Calculated properties

NaMgAs [P4/nmm], start: r²SCAN / GW (G₀W₀@r²SCAN) / theoretical band gap 2.36 eV
BiZrSbS5 [Cm] / HSE06 hybrid DFT / theoretical band gap 1.13 eV
NaCl-type LiBr / r2SCAN meta-GGA / theoretical band gap 5.87 eV [measured: band gap = 7.6 eV (rock salt, mostly low-temperature values)]
LuInO3 [R-3] / r²SCAN+rVV10 / theoretical band gap 3.26 eV